Simulation summary

Task: estimate the linear response in PBEsol result for 1T-ZrTe2 in P-3m1.
Answer: electron-phonon coupling constant 0.39

Q: What does r2SCAN meta-GGA give for CFLa<sub>2</sub> in R-3m, #166?
A: The total magnetic moment per atom is 0.00 μB per atom.

Task: estimate the r2SCAN meta-GGA result for CrO<sub>6</sub>Y<sub>3</sub> in R-3, #148.
Answer: formation energy per atom -3.51 eV per atom

Q: What does r²SCAN+rVV10 give for BiGeLa(131) in Cmcm, #63?
A: The electron work function is 3.70 eV.